DFT results

Task: estimate the r2SCAN+D3(BJ) result for Al4HfTiO10 in Amm2.
Answer: hole effective mass (harmonic mean over directions) 1.069 m₀ and highest Gamma-point phonon wavenumber of the calculated cell 886.7 cm^-1

Task: estimate the DFT-PBEsol result for SrBa₂PbTeSe₃ in Pm, #6 (remark: doubtful).
Answer: hole effective mass (harmonic mean over directions) 0.692 m₀

Task: estimate the SCAN+rVV10 result for LiAlS₂ in P3̄m1, #164.
Answer: hole effective mass (harmonic mean over directions) 0.695 m₀

Task: estimate the AM05 result for HgTa₂O₆ in Imm2, #44.
Answer: hole effective mass (harmonic mean over directions) 2.228 m₀

Task: estimate the rVV10 result for ordered SbScSe₁.₅S₀.₅Te in Cm, #8.
Answer: hole effective mass (harmonic mean over directions) 0.434 m₀, highest Gamma-point phonon wavenumber of the calculated cell 258.8 cm^-1 and mixing enthalpy with respect to Cm SbScSe₂Te and Cm SbScS₂Te -11.65 meV/atom

Q: What does MS0 give for Cs₃AgO₂ in Ibam, #72 (remark: doubtful)?
A: The hole effective mass (harmonic mean over directions) is 2.981 m₀.

Q: What does DFT-PBEsol give for ordered Cd₀.₂Zn₀.₈Se₀.₈Te₀.₂ in Imm2, #44 (remark: doubtful)?
A: The hole effective mass (harmonic mean over directions) is 0.531 m₀.

Q: What does mTASK give for YInOSe₂ in P4/nmm, #129 (remark: doubtful)?
A: The hole effective mass (harmonic mean over directions) is 0.680 m₀.

Q: What does vdW-DF-C09 give for La₂Hf₂O₅Se₂ in I4/mmm, #139?
A: The hole effective mass (harmonic mean over directions) is 0.541 m₀.

Q: What does DFT-r2SCAN give for CaSrBiAsO₆ in R3, #146?
A: The hole effective mass (harmonic mean over directions) is 1.376 m₀.

Q: What does DFT-r2SCAN give for PbHg₂ZnTe₄ in P4̄m2, #115?
A: The hole effective mass (harmonic mean over directions) is 0.644 m₀.

Task: estimate the optB86b-vdW result for Ca2MgAl2Se6 in P1.
Answer: hole effective mass (harmonic mean over directions) 1.691 m₀